First-principles data

CuPt2Co6Fe5 in P4mm
functional: EAM (force field)
lowest zone-centre optic mode frequency (negative when imaginary): 49.99 1/cm

HfS2, two-dimensional structure
functional: DFT-PBEsol
lowest zone-centre optic mode frequency (negative when imaginary): 152.8 1/cm

Ta3C2 in P63/mmc
functional: MACE-MPA-0 (machine-learned potential)
lowest zone-centre optic mode frequency (negative when imaginary): -64.63 1/cm

Sn2Ge2S7Se in P3m1
functional: PET-OMat-S+D3(BJ) (machine-learned potential)
lowest zone-centre optic mode frequency (negative when imaginary): 16.69 1/cm

TiSi2 in Fm-3m
functional: DFT-PBE
lowest zone-centre optic mode frequency (negative when imaginary): 187.5 1/cm

ScMgS2I in I-4m2, on the lattice of MgScSe2I
functional: DFT-PBEsol
lowest zone-centre optic mode frequency (negative when imaginary): 40.09 1/cm
ε∞ (isotropic average): 5.344
zero-frequency electronic refractive index (directional average): 2.312

BiCu4LiO4 in C2
functional: MACE-MPA-0 (machine-learned potential)
lowest zone-centre optic mode frequency (negative when imaginary): 59.50 1/cm

cubic perovskite MgAgF3
functional: DFT (LDA)
lowest zone-centre optic mode frequency (negative when imaginary): 64.04 1/cm
ε∞ (isotropic average): 2.910
zero-frequency electronic refractive index (directional average): 1.706
birefringence Δn (ne − no): 0.000

C, two-dimensional structure, -0.8% biaxial strain in its plane
functional: AM05
lowest zone-centre optic mode frequency (negative when imaginary): 811.5 1/cm

FeRuTe4 in P2/m, +2% uniaxial strain along [010]
functional: DFT (LDA)
lowest zone-centre optic mode frequency (negative when imaginary): 109.8 1/cm

NbSiC2 in P3m1
functional: PET-OMat-S (machine-learned potential)
lowest zone-centre optic mode frequency (negative when imaginary): 31.70 1/cm

Au3Se2 in P-421m
functional: PET-MAD-S 1.6 (machine-learned potential)
lowest zone-centre optic mode frequency (negative when imaginary): -27.76 1/cm